Calculated properties

Formula  Symmetry  System  Method  Remark  Result
tetragonal (P42/nmc) Hf₀.₅Zr₀.₅O₂ co-doped with Gd on 6.25% and Si on 3.12% of the cation sites, with compensating vacancies on 1.56% of the O sites  -  σ = 0, single SQS configuration, Zr₁₅Hf₁₄Gd₂SiO₆₃  PBEsol  the same calculation in r2SCAN+rVV10 missed its lab check  mean static dielectric constant at fixed strain 36.7; lowest principal static κ at fixed strain 22.1; intermediate principal static dielectric constant (strain-clamped) 43.0; largest principal static εr at constant strain 45.1
wurtzite ZnO  #186  Ag on the Zn site paired with Mg on the Zn site, charge -1, atom: Ag with 4 O at 2.28 to 2.30 Å, part of the defect  HSE06 ΔSCF on r2SCAN geometries  such values missed their lab check, which had only other elements  Ag 3d core-level shift with respect to Ag_Zn in the -1 charge state 0.05 eV
amorphous oxide of In and Zn in the atomic ratio 1:5  -  O atom (bonded to 4 Zn at 1.98 to 2.15 Å), quenched structure 3, no defects  r2SCAN  such values missed their lab check; a learned potential made the glass  ¹⁷O C_Q -2.28 MHz; quadrupole asymmetry parameter η 0.07
Si₂CN₄  #41  Pd on the C site  HSE06  -  nearest-neighbour distance dNN of Pd (neighbour: N), charge -1 1.76 angstrom; distance of the Pd atom from the lattice site, charge -1 0.45 angstrom; nearest-neighbour distance dNN of Pd (neighbour: N), charge -2 1.80 angstrom; distance of the Pd atom from the lattice site, charge -2 0.58 angstrom; nearest-neighbour distance dNN of Pd (neighbour: N), charge -3 2.03 angstrom; distance of the Pd atom from the lattice site, charge -3 0.85 angstrom
elementary step HCO* → CH* + O* on the Si termination of Mo₃Si(110) at 11.1 nm⁻² C precoverage  -  lateral cell area: 1.35 nm²  rev-vdW-DF2  the layer has a lower arrangement that the search missed; the surface itself rearranges; counts from the reactant's rearranged layer; may include a further rebuilding of the surface  length of the breaking C-O bond in the transition state 2.19 angstrom; absolute value of the transition-state imaginary frequency, frozen slab 235 1/cm; transition-state net Bader charge of the adsorbate -2.11 e; ΔZPE‡ (forward) -0.06 eV
NiAl  #221  randomly placed Nb atoms on Al sites, 24% of Al sites or 11.8 defects per 100 total sites, initial magnetic moments parallel  PBEsol  -  root-mean-square displacement of atoms from their ideal lattice positions 0.16 angstrom; greatest principal strain in any simulation cell with respect to the perfect crystal of equal volume, uncertain by ≤2 points 2.2 %
gaseous Ti(OMe)4(SMe2)  -  name: (dimethyl sulfide)tetramethoxotitanium  ωB97X-D3(BJ)  -  Ti Hirshfeld charge 0.57 e; minimum q_Hirshfeld among the OMe ligands -0.20 e; highest net Hirshfeld charge of any OCH3 ligand -0.17 e; Hirshfeld charge of the dimethyl sulfide ligand 0.20 e
adsorbed CH₂C(O)CHC(O)O on Pt(111)  -  -  rev-vdW-DF2  -  nearest surface Pt distance from adsorbate C 2.11 angstrom; nearest surface Pt distance from adsorbate O 2.04 angstrom; longest C-C bond length in the adsorbate 1.52 angstrom; max. C-O bond length (adsorbate) 1.32 angstrom